DFT results

[HSEsol] Ti₇AgC₈ in No. 69, close pair: electronic density of states near the Fermi level (within about 0.4 eV) = 0.205 states/eV per atom
[PBEsol] Ba₃SrSe₃Te in No. 71: incompressibility = 39 GPa
[PBEsol] Nb₂Mo(001) in No. 139, 14.6 Å film: electronic density of states near the Fermi level (within about 0.2 eV) = 1.021 states/eV per atom
[PBEsol] Ca₂Pt₄ZnSn₃ in No. 115, neutral V_Ca defect, 30-atom cell: electronic density of states near the Fermi level (within about 0.4 eV) = 0.510 states/eV per atom
[r2SCAN+D3(BJ)] Mo₄SSe₆Te in No. 6, neutral V_Mo defect (site 3 of 4), 24-atom cell, from the pure elements (remark: doubtful: the cell, or its vacuum, may be too small for this result): formation energy E_f = 4.58 eV
[LDA] RbAgS₃ in No. 15: conduction-band effective mass = 0.32 m_0
[PBEsol] HfNb₂VN₄ in No. 156, neutral Hf_Nb defect (site 1 of 2), 32-atom cell: electronic density of states near the Fermi level (within about 0.4 eV) = 0.338 states/eV per atom
[r²SCAN] CaHgI₂(11-20) in No. 166, 19.7 Å film: electron affinity (EA) = 2.34 eV
[r²SCAN] TaIrCo(10-10) in No. 194, 3.7 Å film: electronic density of states near the Fermi level (within about 0.2 eV) = 0.883 states/eV per atom
[r²SCAN] Au5Ag4In3 in Cm (remark: doubtful): electronic density of states near the Fermi level (within about 0.4 eV) = 0.251 states/eV per atom
[r2SCAN+SOC] AgLiMnAsTe₄ in No. 82: electronic density of states near the Fermi level (within about 0.4 eV) = 0.224 states/eV per atom, maximum spin magnetic moment on a single atom = 4.081 μ_B, largest magnitude of the atomic orbital moment μL = 0.037 μ_B
[PBEsol] Zn₆S₃Se₂Te in No. 156, Li_Zn defect (site 4 of 6), 1 in 18 (remark: doubtful): net spin magnetization integrated over the cell = 0.254 μ_B, maximum spin magnetic moment on a single atom = 0.059 μ_B
[HSEsol] InCrS₃, P_S defect (next to 1 Cr and 2 In) in a sheet, 1 in 12 (remark: doubtful): electron affinity (EA) = 6.22 eV
[HSE06] TaNbW₄Mo₂ in No. 115, neutral Bᵢ defect, 32-atom cell, from the pure elements (remark: doubtful: it includes the strain energy of another functional's geometry): formation energy E_f = 1.67 eV
[r2SCAN+SOC] gallium(III) arsenide (GaAs) in No. 136, Ge_As defect, 1 in 16 (remark: doubtful: it includes the strain energy of another functional's geometry): substitution energy = 1.42 eV
[r²SCAN] Co₂Ni₃Ru₃Ge₂Si₆ in No. 1: volume per atom = 12.0 Å3/atom
[SCAN+rVV10] LaNb₂Al₄ in No. 139, Ta_Nb defect, 1 in 8: electronic density of states near the Fermi level (within about 0.4 eV) = 0.684 states/eV per atom
[SevenNet-l3i5 (machine-learned potential)] MgLaNO in No. 29: formation enthalpy = -2.00 eV per atom
[HSE06] W5MoAl2 in P-4m2: incompressibility = 271 GPa
[evGW0@r2SCAN] Ti₂SnO₆ in No. 162, Zr_Ti defect, 1 in 6: computed widest band gap in the vicinity of the Fermi level = 3.845 eV, computed E_LUMO − E_HOMO = 3.845 eV
[r²SCAN] YSc₅Ga₆O₁₈ in No. 143 (remark: doubtful): direction-averaged hole mass mh (harmonic mean) = 2.320 m_0
[HSE06] In2SnS5 in P1, Se substituting for S (site 2 of 5), 1 in 20: computed widest band gap in the vicinity of the Fermi level = 2.454 eV, computed E_LUMO − E_HOMO = 2.454 eV
[HISS] Fe₂PVO₇, (010) slab, about 8 Å thick ({11-20} on the underlying hexagonal axes), with Se for the outermost O: magnetic moment = 0.73 μB per atom
[PBEsol] Rb2CaZnF6 in Fm-3m, neutral F interstitial, 40-atom cell: net spin magnetization integrated over the cell = 1 μ_B, maximum spin magnetic moment on a single atom = 0.466 μ_B